tetragonal Cu2 Ti3 Zn1 (P4/mmm, tetragonal), in the unit cell of Sc3Cu2Zn by LAK -> density of states within about 0.2 eV of the Fermi level 0.647 states/eV per atom, spin polarisation near the Fermi level 3.28 %, largest spin moment on one atom 0.797 μB